Computed values

mBEEF run on Sr₃LaMgIn₃ in R3m (remark: doubtful: it includes the strain energy of another functional's geometry) finished: enthalpy of mixing ΔH_mix from the R3̄m end members La₄MgIn₃ and Sr₄MgIn₃ = 12.40 meV/atom